Simulation summary

crystal	symmetry	theory	result	observed
NiPt	Pmma	r²SCAN	ρ 16.01 g/cm3; ΔE vs. competing phases 38 meV per atom; cohesive energy (E_coh) 5.26 eV atom⁻¹; density of states at the Fermi level 0.86 per eV per atom	-
rhombohedral Cu₃GaO₆	R3	r²SCAN+rVV10	ρ 6.30 g/cm3; ΔE vs. competing phases 63 meV per atom; cohesive energy (E_coh) 4.23 eV atom⁻¹	-
CdPb2As2	R-3m	r²SCAN+rVV10	ρ 8.51 g/cm3; ΔE vs. competing phases 57 meV per atom; cohesive energy (E_coh) 2.81 eV atom⁻¹; density of states at the Fermi level 0.27 per eV per atom	-
orthorhombic lutetium nickelate	-	r²SCAN	ρ 9.18 g/cm3; ΔE vs. competing phases -23 meV per atom; cohesive energy (E_coh) 6.00 eV atom⁻¹; density of states at the Fermi level 0.13 per eV per atom	-
monoclinic AlSb₂Zr₂	P2₁	r²SCAN+rVV10	ρ 6.97 g/cm3; ΔE vs. competing phases 44 meV per atom; cohesive energy (E_coh) 4.94 eV atom⁻¹; density of states at the Fermi level 0.39 per eV per atom	-
trigonal silicon(IV) oxide	P3₁21	r²SCAN+rVV10	ρ 2.71 g/cm3; ΔE vs. competing phases -378 meV per atom; cohesive energy (E_coh) 6.56 eV atom⁻¹	density 2.65 g/cm³ (β-quartz (low-temperature form, trigonal), 293 K), cohesive energy 446 kcal/mol, or 6.45 eV per atom (quartz, 298 K)
hexagonal C₂Mo₂Ta	P6₃/mmc	r²SCAN	ρ 10.91 g/cm3; ΔE vs. competing phases 277 meV per atom; cohesive energy (E_coh) 6.97 eV atom⁻¹; density of states at the Fermi level 0.55 per eV per atom	-
tetragonal Co₄HNi₇Pd	P4/mmm	r²SCAN	ρ 9.34 g/cm3; ΔE vs. competing phases 57 meV per atom; cohesive energy (E_coh) 4.43 eV atom⁻¹; density of states at the Fermi level 0.79 per eV per atom	-
trigonal Ga₃Ge₅Zn₂	P3̄m1	PBEsol	ρ 5.58 g/cm3; density of states at the Fermi level 0.14 per eV per atom	-
orthorhombic As₃Cu₂SrTa	Pnna	r²SCAN	ρ 6.88 g/cm3; ΔE vs. competing phases 79 meV per atom; cohesive energy (E_coh) 4.29 eV atom⁻¹; density of states at the Fermi level 0.10 per eV per atom	-
BaMnSc2S5	Cmcm	r²SCAN	ρ 3.43 g/cm3; ΔE vs. competing phases 71 meV per atom; cohesive energy (E_coh) 5.10 eV atom⁻¹	-
Mn4TiTc3O12	R3c	r²SCAN+U	ρ 5.70 g/cm3; ΔE vs. competing phases 26 meV per atom	-
triclinic BBiNi	P1̄	r²SCAN+rVV10	ρ 8.85 g/cm3; ΔE vs. competing phases 87 meV per atom; cohesive energy (E_coh) 4.67 eV atom⁻¹; density of states at the Fermi level 0.31 per eV per atom	-
orthorhombic mercury(II) telluride	Pnnm	r²SCAN+rVV10	ρ 8.23 g/cm3; cohesive energy (E_coh) 1.78 eV atom⁻¹	HgTe (F-43m): density 8.2 g/cm³ (300 K), cohesive energy 295 kJ/mol (heats of formation)
CrO3	Ama2	r²SCAN+rVV10	ρ 3.02 g/cm3; cohesive energy (E_coh) 4.73 eV atom⁻¹	density 2.81 g/cm³ (orthorhombic), cohesive energy 1733.6 kJ/mol, or 4.4919 eV per atom (298.15 K, atomisation enthalpy at 298 K)
cubic NiPd₂Zn	Fm3̄m	r²SCAN	ρ 10.41 g/cm3; ΔE vs. competing phases 78 meV per atom; cohesive energy (E_coh) 3.86 eV atom⁻¹; density of states at the Fermi level 0.61 per eV per atom	-
triclinic BLiO₈Si₃	P1	r²SCAN	ρ 2.59 g/cm3; ΔE vs. competing phases 35 meV per atom; cohesive energy (E_coh) 6.25 eV atom⁻¹	-
orthorhombic manganese(II) selenate	Cmcm	r²SCAN+U+rVV10	ρ 4.24 g/cm3	density 4.175 g/cm³ (α, NiSO4 type, X-ray density)
monoclinic Mg₆MnO₉V₂	C2/m	r²SCAN+U	ρ 4.27 g/cm3; ΔE vs. competing phases 26 meV per atom	-
cubic BaNbO₆SrY	F4̄3m	r²SCAN	ρ 5.63 g/cm3; ΔE vs. competing phases 38 meV per atom; cohesive energy (E_coh) 6.50 eV atom⁻¹	-
triclinic Ga₂H₄K₃MnO₁₀	P1	r²SCAN	ρ 2.76 g/cm3; ΔE vs. competing phases 41 meV per atom; cohesive energy (E_coh) 4.06 eV atom⁻¹	-
rhombohedral Ca₂Fe₆O₁₁	R3̄m	r²SCAN	ρ 3.54 g/cm3; ΔE vs. competing phases 93 meV per atom; cohesive energy (E_coh) 5.28 eV atom⁻¹	-
monoclinic AlAsO₄Sn	P2₁/c	r²SCAN+rVV10	ρ 4.25 g/cm3; ΔE vs. competing phases 182 meV per atom; cohesive energy (E_coh) 5.11 eV atom⁻¹	-
tetragonal CoLi₂Mn₂RhSb₂	P4̄m2	r²SCAN	ρ 7.55 g/cm3; cohesive energy (E_coh) 3.47 eV atom⁻¹; density of states at the Fermi level 0.29 per eV per atom	-